First-principles data

TlBa5I4 (space group I4/m) was studied in DFT (r2SCAN), where its bulk elastic modulus equals 20 GPa.
Ca5Ir6O18 (space group Im-3) was studied in DFT (r2SCAN) (remark: only rough, in a semimetal), where its intermediate principal plasma energy normalized to the largest equals 0.88.